First-principles data

compound	space group	case	method	remark	result
wurtzite magnesium telluride	-	biaxially strained by +1% in the (11-20) plane	PBEsol	-	frequency of the lowest Γ-point optical mode (negative values denote imaginary frequencies) 36.74 cm-1; ε_∞ (isotropic average) 5.574
Co3Pd3Ni2	Pmm2	-	PET-OMat-S (machine-learned potential)	without LO-TO splitting	ω_max(Γ) 236 cm-1